With r2SCAN, we obtain for a neutral vacant cobalt site (Va_Co) in orthorhombic Fe2Co3Si (Cmmm) (under cobalt-rich conditions) a defect formation energy of 1.4 eV.